[rev-vdW-DF2] H2O(a) → OH(a) + H(a) on Ru(0001) precovered with 1.3 2,4-dimethylpentadienyl/nm², 1.59 nm² cell, dmpd: 2,4-dimethylpentadienyl: r(O···H) of the scissile bond in the transition structure = 1.45 Å, rigid-slab imaginary frequency at the first-order saddle point, given as a positive number = 1103 cm-1, q_Bader(ads) at the TS = -0.41 e, ZPE(TS) − ZPE(reactant state) = -0.20 eV
[rev-vdW-DF2] the reaction CH3CH(CH3)OH* → CH3CH(CH3)O* + H* on Mo(110) precovered with 1.1 PhMe per nm², 1.75 nm² cell: r(O···H) of the scissile bond in the transition structure = 1.18 Å, rigid-slab imaginary frequency at the first-order saddle point, given as a positive number = 1052 cm-1, q_Bader(ads) at the TS = -0.39 e, ZPE(TS) − ZPE(reactant state) = -0.17 eV
[rev-vdW-DF2] surface reaction H2O2_ads → OOH_ads + H_ads on Rh(111) with 11.9 × 10¹⁴ cm⁻² of preadsorbed O, supercell area of 1.01 nm²: r(O···H) of the scissile bond in the transition structure = 1.51 Å, rigid-slab imaginary frequency at the first-order saddle point, given as a positive number = 891 cm-1, q_Bader(ads) at the TS = -0.12 e, ZPE(TS) − ZPE(reactant state) = -0.21 eV
[rev-vdW-DF2] the reaction hfac* + H2O2* → Hhfac* + OOH* on Cu(111), Hhfac: hexafluoroacetylacetone (enol), hfac: hexafluoroacetylacetonate: r(O···H) of the scissile bond in the transition structure = 1.39 Å, O–H distance in the transition state, forming bond = 1.10 Å, rigid-slab imaginary frequency at the first-order saddle point, given as a positive number = 51 cm-1, q_Bader(ads) at the TS = -0.79 e, ZPE(TS) − ZPE(reactant state) = -0.03 eV
[rev-vdW-DF2] CH3OH* → CH3O* + H* on Ir(111) already carrying 2.9 × 10¹⁴ CH2CHCH2/cm², supercell area of 1.03 nm²: r(O···H) of the scissile bond in the transition structure = 1.42 Å, rigid-slab imaginary frequency at the first-order saddle point, given as a positive number = 967 cm-1, q_Bader(ads) at the TS = -0.24 e, ZPE(TS) − ZPE(reactant state) = -0.18 eV